Computed values

[RPBE on r²SCAN geometries] cubic Rh (No. 225), substitutional potassium (remark: not checked against measurements): K defect formation energy (reference: elemental bulk K) = 4.57 eV
[r2SCAN] Ge, defect pair of substitutional gallium and interstitial oxygen, at the measured lattice, charge -1, atom: O with 2 Ge at 1.79 to 1.81 Å, part of the defect: ground-state q_Bader(O) = -1.21 e
[r2SCAN] amorphous mixed oxide of indium, gallium and zinc in the atomic proportions 2:1:3, O atom (bonded to 1 In and 2 Zn; to 1 In and 3 Zn without the defect; 2.70 Å from the defect) at interstitial H (charge -1; as H on metal; nearest metals Zn at 1.6 Å, Zn at 1.7 Å, Zn at 2.8 Å, Zn at 2.8 Å and Ga at 3.0 Å) (remark: not checked against measurements; a learned potential made the glass; usually not the lowest form at this charge; without the cell's charged background, about 0.2 eV higher per unit of positive charge; with the core hole its sign may differ): initial-state O 1s binding energy relative to the average for oxygen in the defect-free film = -0.26 eV, defect-induced initial-state shift in the O 1s binding energy of the same atom = -0.11 eV
[r2SCAN] Ga vacancy near the interface of SiO₂ on polar Al₀.₂₅Ga₀.₇₅N, 5.8 Å into the Al0.25Ga0.75N from interface 1, the metal face, (0001), of Al0.25Ga0.75N against SiO2, at a site bonded to 4 N (remark: one site in one model; a broken-symmetry spin state; the same calculation in HSE06 missed its lab check): 0/-1 CTL relative to the Al₀.₂₅Ga₀.₇₅N VBM = 0.55 eV
[HSE06 on r²SCAN geometries] amorphous indium-gallium oxide (1:1 In:Ga), O atom (bonded to 1 In and 2 Ga; 3.70 Å from the defect) at two interstitial H from a split H2 (charge 0; as one H on metal and a hydroxyl; the metals nearest to either H are In at 1.8 Å, Ga at 2.3 Å, In at 2.7 Å, In at 2.7 Å and In at 2.8 Å) (remark: such values missed their lab check; a learned potential made the glass; the sign means little, as η is near 1): electric quadrupole coupling constant C_Q of the O-17 nucleus = 4.64 MHz
[HSE06 on r²SCAN geometries] amorphous mixed oxide of indium, gallium and zinc in the atomic proportions 2:3:1, Zn atom (bonded to 4 O; 3.55 Å from the defect) at an O vacancy holding one H (charge +1; as H on metal; the missing O was bonded to 1 In and 2 Ga; nearest metals Ga at 1.6 Å, In at 2.5 Å, Ga at 2.8 Å, Ga at 2.8 Å and In at 3.2 Å) (remark: such values missed their lab check; a learned potential made the glass; includes a lasting rearrangement of the glass): C_Q(⁶⁷Zn) = 36.3 MHz
[r2SCAN] monoclinic Al₇ScN₈ (No. 8), erbium at the scandium position, an ordered alloy: Bader charge of the Er atom in charge state 0 = 1.88 e
[optB86b-vdW on r²SCAN geometries] NiAl (Pm-3m), Ir on Al's site, rich limits set by the pure elements or spontaneous vacancies, ignoring other compounds (remark: not checked against measurements): heat of solution of bulk iridium at the Ni-rich limit = 0.11 eV, heat of solution of bulk iridium at the Al-rich limit = 1.17 eV
[r²SCAN-D4/SMD//B3LYP-D4] hydrolysis of the Si–N bond in the SiCN cluster model Si(CH₃)₂(NH₂)-NHSiH₃ by H2O in aqueous solution, 3 further explicit waters, in pure water, associative path (remark: this method missed its lab check; no saddle was found, so a constrained structure stands in for it): G_rel of the 1st TS (forming Si–O bond, 25 °C, zero at separated reactants) = 73.9 kJ mol⁻¹
[r²SCAN on r²SCAN+rVV10 geometries] (-111)-oriented monoclinic HfO₂ with a hydroxylated surface holding 2.3 terminal OH, 2.3 bridged OH and 2.3 H₂O per square nanometre, N atom (in C6H19HfN3; bonded to 2 C and Hf) of reacted Hf(NMe2)4 (split into C6H19HfN3 (with H from the slab, on Hf and O) and C2H7N (with H from the slab, with no bond to the surface)), coverage 0.76 per nm² (remark: other products may be lower): Bader atomic charge q(N) in the electronic ground state = -1.30 e, Bader atomic charge q(N) in the core-hole final state, hole charge counted = -1.20 e, adsorbate Bader electron gain in the core-hole state (overstates charge transfer) = 0.19
[HSE06] ZrHfO₄ (No. 7), defect pair of magnesium at the hafnium position and silicon at the hafnium position, polar orthorhombic phase, Hf and Zr in alternate (001) planes, charge -1, spin 1/2, about C1 symmetry, nucleus: O with 2 Hf at 2.08 to 2.15 Å, 1 Zr at 2.20 Å and 1 O at 2.34 Å, 2.34 Å from the atom with the most spin (remark: this charge is never the stable one): p-projected spin magnetization within the atom's PAW sphere = 0.186 electrons
[r2SCAN] Si2N2O (Cmc21), C migration by the interstitial mechanism, path: the lowest for long-range travel along one line, charge -2 (remark: a rival form or path lies close; not checked against measurements): migration barrier at a hydrostatic volumetric strain of -1.5% = 2.160 eV, migration barrier at a hydrostatic volumetric strain of +1.5% = 2.241 eV, migration energy at -2% biaxial strain in the (001) plane = 2.052 eV, migration energy at +2% biaxial strain in the (001) plane = 2.450 eV, migration energy at -1% strain under uniaxial stress along [100] = 2.158 eV, migration energy at +1% strain under uniaxial stress along [100] = 2.236 eV